First-principles data

V5SiC2 (space group I4/mcm), isolated Ba solute atom by r2SCAN (remark: it replaces V; with a chemical potential of -0.33 eV for the replaced atom) → impurity solution energy relative to its pure element 8.65 eV
LaTe2 (space group P4/nmm), (100) surface plane, top layer LaTe2, then LaTe2 by r2SCAN+rVV10 → isotropic surface stress f (tensile positive) 0.5 N/m
PuCo2Si2 (space group I4/mmm), (101) surface, ending in Pu over Co and, on the other side, ending in Co over Si by r2SCAN → surface energy averaged over both terminations 2.10 J/m2, mean direction-averaged surface stress (tensile positive) 0.9 N/m
VAlSbO6 (space group P4_2nm), (100) surface plane, top layer 3 O, then AlVSb, from the bulk band edges by HSE06 → VBM depth below vacuum 8.64 eV